HSE06 ΔSCF on r²SCAN geometries gives an O atom (of a hydroxyl; neighbours Zn at 2.00 Å (which has 5 O), In at 2.26 Å (4 O); H at 0.965 Å; 0.97 Å from the defect) at interstitial H (charge -1; as a hydroxyl; nearest metals Ga at 2.4 Å, Zn at 2.4 Å, In at 2.7 Å, Ga at 3.0 Å and Ga at 3.0 Å) in amorphous mixed oxide of indium, gallium and zinc in the atomic proportions 1:3:2 (remark: a learned potential made the glass; metals trap two of the electrons, and in HSE06 such forms are almost never as stable as charge +1; without the cell's charged background, about 0.2 eV higher per unit of positive charge) a ΔBE(O 1s) relative to the O mean in the defect-free film of 0.58 eV. r²SCAN+rVV10 gives the band of the antisymmetric C-H stretch of CH3 bonded to Si (6 modes per cell) at the reacting site after the step O-H* + SiMe3(NMe2) → O-SiMe3* + HNMe2 on hydroxylated monoclinic ZrO2(001), with 7.5 bridging OH per nm² (1.1 nm² cell) (remark: the product may have lower forms) a mean internuclear distance r of the bonds taking part in the stretch of 1.095 angstrom and a Cartesian force constant of the bonded pair projected onto the bond axis of 29.9 eV/Å². ωB97M-V//r²SCAN+rVV10 gives the etch step (*N)2SiF2 + HF(g) + H2O(g) → (*N)SiF3 + *NH + H2O(g) (HF breaking the Si-N back bond, with H2O as the proton's relay; once the site has reacted with 1 HF; the site also has a dative bond to *NH2) on β-Si3N4(0001) with 6.0 NH2 and 6.0 NH per nm² (1.50 nm² cell) (remark: r2SCAN+rVV10 missed its lab check on barriers; a higher saddle may lie on the way; a lower path may exist) a barrier height measured from the adsorbed state of 1.18 eV, an energy of the transition state relative to the isolated reactants of -0.06 eV and a reverse activation energy from the adsorbed products of 1.09 eV. r²SCAN on HSE06 geometries gives the Ga<sub>Hf</sub>–V<sub>O</sub> complex in ordered Hf<sub>0.5</sub>Zr<sub>0.5</sub>O<sub>2</sub> [Pc, No. 7] (polar orthorhombic phase, Hf and Zr in alternate (001) planes, charge +2, spin 1/2, on the O site with 2 Hf and 1 Zr at a mean 2.11 Å, about C1 symmetry, nucleus: Ga with 5 O at 1.88 to 2.12 Å, part of the defect, 2.01 Å from the atom with the most spin) (remark: the sign means little, as η is near 1) a ⁶⁹Ga nuclear quadrupole coupling eQV_zz/h of 17.7 MHz. rev-vdW-DF2 predicts that the band of the antisymmetric N-C stretch of CH3 bonded to N (mixed with the rock of CH3 bonded to N; the lower in wavenumber of 2 such; 2 modes per cell) at the reacting site after the step Ti(NMe2)4 → Ti(NMe2)3* + NMe2* on Ru(0001), with a quarter layer of O in hcp hollows (2×2) (lateral cell size 1.0 nm²) (remark: not checked against measurements; the product may have lower forms) has an infrared band strength per cell for out-of-plane polarisation of 0.0 km/mol. r²SCAN ΔSCF on r²SCAN+rVV10 geometries gives an O atom (bonded to C and Ti, and to Ir of the surface; one of 3 alike) of intact adsorbed Ti(OMe)4 on Ir(111) with one fcc-bound O atom per four top-layer Ir atoms (2×2 periodicity) (surface concentration Γ = 0.98 nm⁻²) (remark: its lab check passed, but had no case like this; a bond of the surface opens) a BE(O 1s) relative to the Fermi edge with single-line experimental calibration of 530.77 eV. DFT (r2SCAN) predicts that Mg on In's site next to Si on In's site in bixbyite In2O3 [Ia-3] (charge 0, C1 symmetry, local vibrational mode: the 5th highest of 6 found about its light atoms, mostly of atoms other than the defect's Si and Mg, in a phonon gap) (remark: the structure may be metastable in r2SCAN; further local modes may be missing; may lie within the host's longitudinal optical band) has a mode kinetic energy fraction on the larger contributor of 2 nearby O atoms of 0.26, a fraction of the mode's kinetic energy on a nearby O atom (smaller contribution of 2 such atoms) of 0.09, a KE(defect Mg)/KE(mode) of 0.06, a squared amplitude of the normalised mass-weighted eigenvector on one O atom at a distance of 2.14 Å from the defect Mg of 0.05, a squared amplitude of the normalised mass-weighted eigenvector on one O atom at a distance of 1.70 Å from the defect Si of 0.04 and a squared amplitude of the normalised mass-weighted eigenvector on one O atom at a distance of 1.67 Å from the defect Si of 0.04. DFT (PBEsol) gives diffusion of the interstitial H along the coincidence interface of RhAl(110) with O-terminated α-quartz SiO2(0001) (matched at 10:6 surface cells, rotated by 0°, SiO2 strained by 0.9% and -1.1%) (remark: the same calculation in r2SCAN missed its lab check; an idealized interface; metastable, as the host can rebuild around the defect) a barrier height for diffusive migration along [001] of 1.00 eV, a barrier height for diffusive migration along [1-10] of 1.10 eV, a minimum migration barrier over directions, relative to the bulk value of 0.65 eV and a migration barrier in the easiest direction minus the bulk's, plus the segregation energy of -1.34 eV. DFT (PBEsol) gives a silicon adatom on silver (100) (remark: not checked against measurements) an E<sub>ads</sub> (vs. isolated atom, negative = bound) of -4.449 eV. HSE06 on r²SCAN geometries gives a Zn atom (bonded to 4 O; 3.90 Å from the defect) at two interstitial H from a split H2 (charge 0; as one H on metal and a hydroxyl; the metals nearest to either H are Zn at 1.8 Å, In at 2.0 Å, Zn at 2.5 Å, In at 2.6 Å and In at 2.6 Å) in amorphous InZnO_x (In/Zn = 2/1) (remark: such values missed their lab check; a learned potential made the glass) an electric quadrupole interaction constant C_Q(⁶⁷Zn) of -19.2 MHz. binary-encounter-Bethe (BEB) theory on Hartree-Fock orbitals with an ωB97M-V threshold predicts that gaseous ScCl2(OSiMe3) (name: dichloro(trimethylsiloxo)scandium) (remark: not checked against measurements) has a total electron-impact ionization cross section at 12 eV of 0.379 Å², a total electron-impact ionization cross section at 15 eV of 2.40 Å², a total electron-impact ionization cross section at 20 eV of 7.75 Å², a total electron-impact ionization cross section at 30 eV of 15.0 Å², a total electron-impact ionization cross section at 50 eV of 20.8 Å² and a total electron-impact ionization cross section at 70 eV of 22.1 Å². hybrid DFT (HSE06) predicts that the C<sub>Si</sub>–O<sub>C</sub> complex in 4H-SiC [P6<sub>3</sub>mc, No. 186] (4H polytype, charge +1, spin 1/2, on the hexagonal site of C and the quasi-cubic site of Si, about Cs symmetry, nucleus: Si with 4 C at 1.88 to 1.93 Å, 3.04 Å from the atom with the most spin, mean of 2 alike) has a local spin population from Voronoi analysis of 0.016 electrons, a PAW-sphere s spin population of the atom of 0.003 electrons, a spin-up minus spin-down p occupation in the atom's PAW sphere of 0.005 electrons and a d-projected spin magnetization within the atom's PAW sphere of 0.002 electrons. r²SCAN on HSE06 geometries predicts that C on O's site next to Lu on Hf's site in monoclinic HfO2 [P21/c] (charge 0, spin 1/2, on the O site with 3 Hf at a mean 2.08 Å, about C1 symmetry, nucleus: Lu with 6 O at 2.15 to 2.33 Å, part of the defect, 2.86 Å from the atom with the most spin) has a local spin population from Voronoi analysis of 0.000 electrons. r²SCAN ΔSCF gives C on As's site next to a vacancy of As in zinc-blende AlAs [F-43m] (charge 0, atom: Al with 1 C at 1.95 Å and 2 As at 2.46 Å, 1.9 Å from the defect) (remark: such values missed their lab check, which had only other elements; one k-point can split like atoms by about 0.3 eV) an Al 2p core-level binding energy shift from the defect-free crystal of 0.48 eV, an initial-state contribution to the Al 2p core-level shift relative to the perfect crystal of 0.40 eV and a core-hole screening component of the aluminum 2p XPS chemical shift vs. the defect-free crystal of 0.08 eV. r²SCAN on r²SCAN+rVV10 geometries predicts that a Ti atom (in C11H18OTi; bonded to O and 5 C, and to 2 O of the surface) of the adsorbed product of the step O-H* + O-Ti(C5Me5)(OMe)2* → (O)2Ti(C5Me5)(OMe)* + MeOH (earlier: Ti(C5Me5)(OMe)3 binds at O-H and loses OMe as MeOH) on (001)-oriented anatase TiO<sub>2</sub> after surface hydroxylation (4.7 × 10¹⁴ terminal OH groups/cm²) (surface concentration Γ = 0.78 nm⁻²) (remark: the real surface's full reconstruction is left out; the product may have lower forms) has a Bader charge on Ti in the ground state of 2.08 e, a net Bader charge of the core-ionized titanium atom, core-hole charge included of 1.82 e and a Bader electrons gained by the adsorbate upon core-hole creation (overestimates the charge transfer) of 0.41. rev-vdW-DF2 gives the reaction COOH* → COH* + O* on Rh(100) a r(O···C) of the scissile bond in the transition structure of 1.97 angstrom, a rigid-slab imaginary frequency at the first-order saddle point, given as a positive number of 462 cm⁻¹, a net Bader charge on the adsorbate in the activated complex of -0.68 e and an E<sub>ZPE</sub>(TS) − E<sub>ZPE</sub>(IS) of -0.07 eV. TASK on r²SCAN geometries predicts that InAs (F-43m) with Ti replacing 3.12% of the In atoms (5.6×10²⁰ cm⁻³) (q = 0 dopants in a periodic supercell, undoped-host r2SCAN+rVV10 lattice parameters, -42m site symmetry, scalar-relativistic) (remark: not checked against measurements; another form is close in energy, and other methods may prefer it; other states lie between the host-like edges) has a calculated doping-induced band gap change between the host-like band edges of 0.196 eV. r²SCAN+rVV10 predicts that the band of the C-H stretch of CH3 bonded to N (the lower in wavenumber of 2 such; one mode per cell) at the reacting site after the step SiMe3(NMe2) → SiMe3* + NMe2* on half a monolayer of O in threefold-hollow sites on Mo(110), 2×1 (lateral cell size 1.1 nm²) (remark: such values missed their lab check in r2SCAN+rVV10; the product may have lower forms) has a vibrational frequency in the harmonic approximation of 2809 cm⁻¹, an anharmonic frequency (Morse estimate) of 2645 cm⁻¹ and a harmonic frequency of the deuterated isotopologue (D replacing H) of 2041 cm⁻¹. hybrid DFT (HSE06) gives an As dangling bond (backed by two Ga and one In) with added OH near the interface of Al2O3 on In0.5Ga0.5As(110) (0.6 Å deep in In<sub>0.5</sub>Ga<sub>0.5</sub>As, from interface 1 at its top (110) face bordering Al<sub>2</sub>O<sub>3</sub>) (remark: one site in one model; the defect moves or rebonds away from this site; the site was built around H, so may be tight; a lower structure may be missing; the passivant also bonds to other atoms; a nearby site is lower; a lower state of another sort isn't counted; not checked against measurements) a BE relative to a free OH radical (positive = bound), charge state 0 initial and final of 2.98 eV. DD-r²SCAN predicts that Hf on Al's site next to N on O's site in alpha-Al2O3 [R-3c] (in its lowest form at each charge) (remark: the supercell may bias an open shell's anisotropy; not checked against measurements) has a biaxial strain coefficient of the formation energy ((001) plane, tensile strain positive) in charge state +1, Fermi energy at the valence-band maximum of -281 meV/%, a lowest slope of formation energy vs. tensile strain among defect orientations, uniaxial stress along [100], charge +1, Fermi level at the valence band maximum of -121 meV/% and a maximum strain derivative of the defect formation energy over orientations, uniaxial tension along [100], charge state +1, Fermi level at the VBM of -88 meV/%. DFT (r2SCAN) predicts that a Ge vacancy near the interface of HfO2 on Ge(001) (3.2 Å into the Ge from interface 1, the upper (001) face of Ge against HfO2, at a site bonded to 4 Ge, Fermi level at the VBM of Ge, against Ge) (remark: one site in one model; includes a wider rearrangement of the stack; not checked against measurements) has an E^f (q = 0) of 1.29 eV. HSE06 on r²SCAN geometries gives an H atom (neighbours Ga at 1.68 Å (which has 3 O), Ga at 1.71 Å (3 O); nearest O at 2.48 and 2.65 Å) at an O vacancy holding one H (charge +1; as H on metal; the missing O was bonded to 3 Ga; nearest metals Ga at 1.9 Å, Ga at 1.9 Å, Ga at 2.2 Å, Ga at 3.2 Å and Ga at 3.4 Å) in non-crystalline Ga<sub>2</sub>O<sub>3</sub> (remark: such values missed their lab check, which had only other elements; a learned potential made the glass) a C_Q (e²qQ/h) of ²H of 0.078 MHz and an asymmetry η<sub>Q</sub> of the quadrupole coupling tensor of 0.38. DFT (r2SCAN) predicts that a Zn atom (bonded to 4 O; to 5 O without the defect; 2.78 Å from the defect) at an O vacancy holding one H (charge -1; as H on metal; the missing O was bonded to 3 In and 1 Zn; nearest metals Zn at 1.7 Å, In at 1.9 Å, In at 2.7 Å, Zn at 3.1 Å and In at 3.2 Å) in amorphous mixed oxide of indium, gallium and zinc in the atomic proportions 5:1:6 (remark: such values missed their lab check; a learned potential made the glass; metals trap two of the electrons, and in HSE06 such forms are almost never as stable as charge +1) has an electric quadrupole interaction constant C_Q(⁶⁷Zn) of 49.1 MHz and an asymmetry η<sub>Q</sub> of the quadrupole coupling tensor of 0.68. DFT (r2SCAN) gives a Ga atom (bonded to 5 O; to 4 O without the defect; 3.00 Å from the defect) at an O vacancy holding two H (charge 0; as two H on metals; the missing O was bonded to 2 Ga and 1 Zn; nearest metals Ga at 1.7 Å, Zn at 1.8 Å, Ga at 2.1 Å, Ga at 3.0 Å and Ga at 3.3 Å) in amorphous Ga-Zn oxide (Ga:Zn = 2:1) (remark: not checked against measurements; a learned potential made the glass; with the core hole its sign may differ) an initial-state Ga 1s core-level shift (CLS) from the mean Ga binding energy in the defect-free film of -0.35 eV and an initial-state contribution to the Ga 1s binding energy shift, referenced to the same atom with no defect present of -0.25 eV.